normal In–O bond near the Al₂O₃/In₀.₅Ga₀.₅As interface on the cation-terminated (001) face, 0.5 Å into the amorphous Al2O3 from interface 1, the upper cation-terminated (001) face of In0.5Ga0.5As against Al2O3, total charge 0, reaction: among the atoms of In-O + HF, a step that breaks In-O and F-H and forms O-H by r2SCAN (remark: one path at one site in one model; not checked against measurements) => energy of the initial state relative to the neutral site alone and HF in the gas 0.47 eV, energy of the final state relative to the neutral site alone and HF in the gas -0.62 eV
O-vacancy defect near the Al-doped HfO₂/SiO₂/Si(001) interfaces, 0.8 Å into the amorphous SiO2 from interface 2, the first interface of SiO2 with HfO2, total charge 0, reaction: Si-Si + HF → Si-F + H-Si by RPBE (remark: one path at one site in one model; may include a change elsewhere in the stack; not checked against measurements) => energy of the initial state relative to the neutral site alone and HF in the gas 0.36 eV, energy of the transition state relative to the neutral site alone and HF in the gas 1.22 eV, energy of the final state relative to the neutral site alone and HF in the gas -0.67 eV
regular Ga-O bond near the interface of Al₂O₃ on GaN(0001), 0.1 Å into the amorphous Al2O3 from interface 1, the Ga face, (0001), of GaN against Al2O3, total charge 0, reaction: among the atoms of Ga-O + HF, a step that breaks Ga-O, Al-F, O-H and Al-F and forms Ga-F, O-H, O-Al and O-Al by RPBE (remark: one path at one site in one model; not checked against measurements) => energy of the initial state relative to the neutral site alone and HF in the gas -0.12 eV, energy of the final state relative to the neutral site alone and HF in the gas 1.30 eV
V_O near the GeO₂/Ge(001) interface, 2.1 Å into the amorphous GeO2 from interface 1, total charge 0, reaction: Ge-Ge + HF → Ge-F + H-Ge by HISS (remark: one path at one site in one model; the reactants have a lower arrangement; not checked against measurements) => energy of the initial state relative to the neutral site alone and HF in the gas -0.07 eV
regular Al-O bond near the interface of Al₂SiO₅ on GaN(0001), 1.4 Å into the amorphous Al2SiO5 from interface 1, the Ga face, (0001), of GaN against Al2SiO5, total charge 0, reaction: among the atoms of Al-O + HF, a step that breaks O-H, O-Al, O-Al, Al-F, Al-O and Al-F and forms O-H, Al-O, Al-F and Al-O by r²SCAN+rVV10 (remark: one path at one site in one model; an end point may not be fully relaxed; not checked against measurements) => energy of the initial state relative to the neutral site alone and HF in the gas 0.07 eV
an O vacancy near the interface of SiO2 on Si0.75Ge0.25(001) strained to Si, 5.7 Å into the amorphous SiO2 from interface 1, total charge 0, reaction: Si-Si + HF → Si-F + H-Si by RPBE (remark: one path at one site in one model; the reactants have a lower arrangement; not checked against measurements) => energy of the initial state relative to the neutral site alone and HF in the gas 0.57 eV
regular Al-O bond near the a-Al₂O₃/a-SiO₂ interface, 0.6 Å into the amorphous Al2O3 from interface 1, total charge 0, reaction: among the atoms of Al-O + HF, a step that breaks Al-O, Al-O, Al-F and O-H and forms Al-F, Al-F, O-H and O-H by r2SCAN (remark: one path at one site in one model; not checked against measurements) => energy of the initial state relative to the neutral site alone and HF in the gas -1.24 eV, energy of the final state relative to the neutral site alone and HF in the gas -0.84 eV